Computed values

PET-OMAD-S (machine-learned potential) predicts that the (001) surface of CsBSe3 (P21/c) (5.9 Å film) has a surface energy σ of 0.23 J/m².